Simulation summary

According to r2SCAN+rVV10, a surface Ru atom (bonded to H and 9 Ru; level with the adsorbate-free surface's top heavy atom; one of 4 alike) beside reacted Si2H6 (split into H2Si2 (on Ru) and 4 × H (on Ru)) on Ru(0001) (clean surface) (areal coverage of 0.99 per square nanometer) (remark: other products may be lower) has a bond length Ru-H of 1.90 Å, a shortest bond length Ru-Ru of 2.57 Å and a longest bond length Ru-Ru of 2.75 Å.